DFT results

Within r²SCAN, a (100)-oriented surface of β-Sn-type InSb (17.9 Å slab) is found to have a N(E$_F$) of 0.460 states/eV per atom.